Simulation summary

AlCdF6Rb (F-43m) by hybrid DFT (HSE06) -> calculated band gap 7.48 eV
ScGa2AlO6 (R3) by DFT (r2SCAN) -> calculated band gap 4.91 eV
RuTeTh (P4/nmm) by hybrid DFT (HSE06) -> calculated band gap 0.00 eV
Al2H3F3 (R32) by hybrid DFT (HSE06) -> calculated band gap 5.53 eV